Simulation summary

1. carbon-depositing step CCCCC* → CCCC* + C* on the (0001) face of ruthenium: rev-vdW-DF2 length of the breaking C-C bond at the TS 2.03 Å, absolute value of the transition-state imaginary frequency, frozen slab 366 cm⁻¹, total net Bader charge of the adsorbed species in the TS geometry -1.59 e, zero-point energy contribution to the forward activation barrier -0.04 eV